| formula | system | functional | remark | zero-point contribution to the activation barrier measured from the adsorbed reactant [eV] |
|---|---|---|---|---|
| amorphous SiO₂ surface bearing 4.1 OH per square nanometer | etch step (*O)2SiF2 + HCl(g) + NH3(g) → (*O)SiClF2 + *OH + NH3(g) (HCl breaking the Si-O back bond, with NH3 as the proton's relay; once the site has reacted with 1 HF), at the silicon atom that originally has 1.57 and 1.58 Å Si-F bonds and 1.60 and 1.61 Å Si-O bonds, losing the 1.61 Å bond, 1.45 nm² per cell | r2SCAN+rVV10 | a proton is already shared or passed in the adsorbed state; one patch of a glass that a learned potential made; one site of one small amorphous model; the saddle covers only a later part of the step; the surface is metastable, as it has a lower form | -0.08 |